Calculations on the gas-phase reaction BMe3(OMe2) → BMe3 + Me2O with CCSD(T)//PBE0-D3(BJ) yield a bond dissociation enthalpy at 298 K of 26.1 kJ/mol. Calculations on the gas-phase reaction GeCl3Br → GeCl3 + Br with PBE0-D3(BJ) yield a bond dissociation enthalpy at 298 K of 304.3 kJ/mol and a reaction entropy at 298 K and 1 bar of 140 J/(mol K). With CCSD(T)//PBE0-D3(BJ), we obtain for the gas-phase reaction WO2H2 → WO2H + H (remark: not checked against measurements) a bond dissociation enthalpy at 298 K of 338.3 kJ/mol. Calculations on the gas-phase reaction Pt(C5Me5)2 → Pt(C5Me5) + C5Me5 with r²SCAN-D4//PBE0-D3(BJ) (remark: not checked against measurements) yield a bond dissociation enthalpy at 298 K of 303.7 kJ/mol. Calculations on the gas-phase reaction LaCl3(NH2Me) → LaCl3 + MeNH2 with CCSD(T)//PBE0-D3(BJ) (remark: not checked against measurements) yield a bond dissociation enthalpy at 298 K of 132.3 kJ/mol. With r²SCAN-D4//PBE0-D3(BJ), we obtain for the gas-phase reaction Rh(allyl)(C2H4)2 → Rh(allyl)(C2H4) + C2H4 (remark: not checked against measurements) a bond dissociation enthalpy at 298 K of 135.5 kJ/mol. With PBE0-D3(BJ), we obtain for the gas-phase reaction ReCp(CO)2(PF3) → ReCp(CO)(PF3) + CO (remark: not checked against measurements) a bond dissociation enthalpy at 298 K of 310.3 kJ/mol and a reaction entropy at 298 K and 1 bar of 153 J/(mol K). Calculations on the gas-phase reaction AsCl2(hmds) → AsCl2 + hmds (hmds: bis(trimethylsilyl)amido) with CCSD(T)//PBE0-D3(BJ) (remark: not checked against measurements) yield a bond dissociation enthalpy at 298 K of 317.7 kJ/mol. With ωB97M-V//PBE0-D3(BJ), we obtain for the gas-phase reaction FeF → Fe + F (remark: a ground state's spin is unsure) a bond dissociation enthalpy at 298 K of 437.8 kJ/mol, a Gibbs energy of reaction at 298 K and 1 bar of 409 kJ/mol, a Gibbs energy of reaction at 500 K and 1 bar of 388 kJ/mol and a Gibbs energy of reaction at 700 K and 1 bar of 368 kJ/mol. Calculations on the gas-phase reaction SnCl3(OCH2CF3) → SnCl3 + OCH2CF3 with ωB97M-V//PBE0-D3(BJ) (remark: not checked against measurements) yield a bond dissociation enthalpy at 298 K of 305.7 kJ/mol, a Gibbs energy of reaction at 298 K and 1 bar of 249 kJ/mol, a Gibbs energy of reaction at 500 K and 1 bar of 207 kJ/mol and a Gibbs energy of reaction at 700 K and 1 bar of 166 kJ/mol. Calculations on the gas-phase reaction Ga(NMe2)2(OiPr) → Ga(NMe2)(OiPr) + NMe2 with ωB97M(2)//PBE0-D3(BJ) (remark: not checked against measurements) yield a bond dissociation enthalpy at 298 K of 307.7 kJ/mol. With ωB97M(2)//PBE0-D3(BJ), we obtain for the gas-phase reaction Pb(OH)3 → Pb(OH)2 + OH (remark: not checked against measurements) a bond dissociation enthalpy at 298 K of 86.6 kJ/mol. Calculations on the gas-phase reaction Si(NMe2)3(O2CH) → Si(NMe2)3 + O2CH with PBE0-D3(BJ) (remark: not checked against measurements) yield a bond dissociation enthalpy at 298 K of 495.4 kJ/mol and a reaction entropy at 298 K and 1 bar of 195 J/(mol K). With PBE0-D3(BJ), we obtain for the gas-phase reaction ZrMe(NMe2)3 → Zr(NMe2)3 + Me (remark: not checked against measurements) a bond dissociation enthalpy at 298 K of 297.9 kJ/mol and a reaction entropy at 298 K and 1 bar of 151 J/(mol K). Calculations on the gas-phase reaction PMe2(SMe) → PMe2 + SMe with ωB97M-V//PBE0-D3(BJ) (remark: not checked against measurements) yield a bond dissociation enthalpy at 298 K of 281.6 kJ/mol, a Gibbs energy of reaction at 298 K and 1 bar of 233 kJ/mol, a Gibbs energy of reaction at 500 K and 1 bar of 198 kJ/mol and a Gibbs energy of reaction at 700 K and 1 bar of 164 kJ/mol. With ωB97M-V//PBE0-D3(BJ), we obtain for the gas-phase reaction GeMe(OH)3 → Ge(OH)3 + Me a bond dissociation enthalpy at 298 K of 341.4 kJ/mol, a Gibbs energy of reaction at 298 K and 1 bar of 292 kJ/mol, a Gibbs energy of reaction at 500 K and 1 bar of 258 kJ/mol and a Gibbs energy of reaction at 700 K and 1 bar of 224 kJ/mol.